RPBE predicts that an O vacancy near the interface of amorphous HfO2 on amorphous In3GaZn2O8 (2.0 Å into the amorphous In3GaZn2O8 from interface 2, total charge 0, reaction: the O vacancy + H2 → 2 H on its cations) (remark: one path at one site in one model; not checked against measurements) has a FS energy referenced to the separated reactants, neutral site and gas-phase H₂ of 1.29 eV.
PBE0-D3(BJ)/SMD//B3LYP-D4 gives the aqueous cleavage of the Si-O bond of SiF3-OSi(NH2)3 (a cluster model of silicon oxynitride) by OH⁻ (3 further explicit waters, etchant at 1 mol/L, an alternative to the lowest path found, associative path) (remark: this method missed its lab check) a ΔG‡ at 25 °C (maximum rise in G from the reactants or any prior minimum) of 62.8 kJ/mol.
scalar-relativistic r2SCAN predicts that a two-atom system of uncharged Hf and Ta in free space (lowest state found, head-on (180° c.m. scattering), c.m. energies) (remark: not checked against measurements; lacks spin-orbit coupling, which matters here) has an internuclear separation at closest approach for E = 1 eV of 1.805 angstrom, an internuclear separation at closest approach for E = 3 eV of 1.737 angstrom, an internuclear separation at closest approach for E = 10 eV of 1.605 angstrom, an internuclear separation at closest approach for E = 30 eV of 1.420 angstrom and an internuclear separation at closest approach for E = 100 eV of 1.186 angstrom.
r2SCAN+rVV10 predicts that a free-standing (100) film of 6 cation layers cut from brookite (Pbca) TiO2 (indexed on a 9.2 × 5.4 × 5.1 Å cell, with 3 HF taken up on each face per 28 Å² cell) (remark: not checked against measurements) has a mean bond length in cation plane 1 from each surface, averaged over both sides of 1.903 angstrom, a mean bond length in cation plane 2 from each surface, averaged over both sides of 1.943 angstrom and a mean bond length in cation plane 3 from each surface, averaged over both sides of 1.943 angstrom.